First-principles data

[G0W0@ωB97X-D3(BJ)//ωB97X-D3(BJ)] gaseous SnF4(OH2), name: aquatetrafluorotin (remark: not checked against measurements): binding energy of the occupied level numbered 8 from the HOMO, degenerate sets counted once = 21.6 eV, binding energy of the occupied level numbered 9 from the HOMO, degenerate sets counted once = 35.1 eV, binding energy of the occupied level numbered 10 from the HOMO, degenerate sets counted once = 36.0 eV, binding energy of the occupied level numbered 11 from the HOMO, degenerate sets counted once = 36.7 eV
[G0W0@ωB97X-D3(BJ)//ωB97X-D3(BJ)] gaseous InMe3(SMe2), name: (dimethyl sulfide)trimethylindium (remark: not checked against measurements): binding energy of the occupied level numbered 8 from the HOMO, degenerate sets counted once = 16.0 eV, binding energy of the occupied level numbered 9 from the HOMO, degenerate sets counted once = 20.3 eV, binding energy of the occupied level numbered 10 from the HOMO, degenerate sets counted once = 20.8 eV, binding energy of the occupied level numbered 11 from the HOMO, degenerate sets counted once = 21.2 eV, binding energy of the occupied level numbered 12 from the HOMO, degenerate sets counted once = 22.7 eV, binding energy of the occupied level numbered 13 from the HOMO, degenerate sets counted once = 22.9 eV
[G0W0@ωB97X-D3(BJ)//ωB97X-D3(BJ)] gaseous InCl2(NHtBu), name: (tert-butylamido)dichloroindium (remark: not checked against measurements): binding energy of the occupied level numbered 8 from the HOMO, degenerate sets counted once = 13.5 eV, binding energy of the occupied level numbered 9 from the HOMO, degenerate sets counted once = 13.5 eV, binding energy of the occupied level numbered 10 from the HOMO, degenerate sets counted once = 14.2 eV, binding energy of the occupied level numbered 11 from the HOMO, degenerate sets counted once = 14.9 eV, binding energy of the occupied level numbered 12 from the HOMO, degenerate sets counted once = 15.7 eV, binding energy of the occupied level numbered 13 from the HOMO, degenerate sets counted once = 16.4 eV
[G0W0@ωB97X-D3(BJ)//ωB97X-D3(BJ)] gaseous AlClBr2, name: dibromochloroaluminium (remark: not checked against measurements): binding energy of the occupied level numbered 8 from the HOMO, degenerate sets counted once = 15.5 eV, binding energy of the occupied level numbered 9 from the HOMO, degenerate sets counted once = 24.5 eV, binding energy of the occupied level numbered 10 from the HOMO, degenerate sets counted once = 25.5 eV
[G0W0@ωB97X-D3(BJ)//ωB97X-D3(BJ)] gaseous SbH2(SiMe3), name: dihydrido(trimethylsilyl)antimony (remark: not checked against measurements): binding energy of the occupied level numbered 8 from the HOMO, degenerate sets counted once = 15.4 eV, binding energy of the occupied level numbered 9 from the HOMO, degenerate sets counted once = 18.0 eV, binding energy of the occupied level numbered 10 from the HOMO, degenerate sets counted once = 22.2 eV, binding energy of the occupied level numbered 11 from the HOMO, degenerate sets counted once = 23.1 eV
[G0W0@ωB97X-D3(BJ)//ωB97X-D3(BJ)] gaseous GeHI3, name: triiodogermane (remark: not checked against measurements): binding energy of the occupied level numbered 8 from the HOMO, degenerate sets counted once = 21.4 eV, binding energy of the occupied level numbered 9 from the HOMO, degenerate sets counted once = 22.6 eV